Computed values

With DFT (PBEsol), we obtain for VFe5Cu2 in I4/mmm (remark: doubtful) a net magnetic moment μ of 1.29 μB per atom.

Calculations on Ag4Ba2PbSn3 in P-4m2, tetragonal with hybrid DFT (HSE06) yield a density of states within about 0.2 eV of the Fermi energy of 0.370 states/eV per atom.